Calculated properties

DFT-r2SCAN run on Zr2PtPdGa2 (space group P-6m2, #187) finished: density of states within about 0.4 eV of the Fermi level = 0.602 states/eV per atom
DFT-r2SCAN run on FeCoNi, film, in (001) orientation,, ≈11-Å-thick layer with the outermost Fe substituted by Cu, indices in the ordered crystal's lattice basis finished: net moment = 1.4 μB per atom
DFT-HSE06 run on B2 IrAl (space group Pm-3m, #221), point defect Li_Al, sublattice concentration 1/16 (remark: doubtful: it includes the strain energy of another functional's geometry) finished: substitution energy = -0.1 eV
SevenNet-l3i5 (machine-learned potential) run on MnFeAlB2 (space group C2/m, #12) finished: bulk modulus = 204 GPa
r2SCAN+D3(BJ) run on Mg3Cu8Zn (space group Cm) finished: density of states within about 0.4 eV of the Fermi level = 0.358 states/eV per atom
WC run on Ta3V3RhNi (space group R3, #146) finished: density of states within about 0.4 eV of the Fermi level = 1.023 states/eV per atom
DFT-HSE06 run on AlB2-type HfB2 (space group P6/mmm) finished: density of states within about 0.4 eV of the Fermi level = 0.076 states/eV per atom
DFT-PBEsol run on CoPd2Sb8 (space group P-1, #2) finished: theoretical band gap = 0.0 eV
HISS run on Np2Rh2In (space group P4/mbm), (100) surface, 3.7 Å film (remark: doubtful: it includes the strain energy of another functional's geometry) finished: surface energy = 0.9 J/m²
DFT-HSE06 run on ZrTi5C6 (space group P4/mmm), B substituting for C (site 3 of 4), 1 in 24 finished: density of states within about 0.4 eV of the Fermi level = 0.115 states/eV per atom
r2SCAN+D3(BJ)-ATM run on Ba2Cu4SnSb3 (space group P-4m2), neutral B interstitial, 30-atom cell finished: density of states within about 0.4 eV of the Fermi level = 0.329 states/eV per atom
DFT-r2SCAN run on CaPdRhGe2 (space group I-4m2, #119), point defect v_Ge^{×}, 25-site supercell finished: mean outward shift of the defect site's first shell of neighbours = -0.004 Å, largest shift of a host atom = 0.107 Å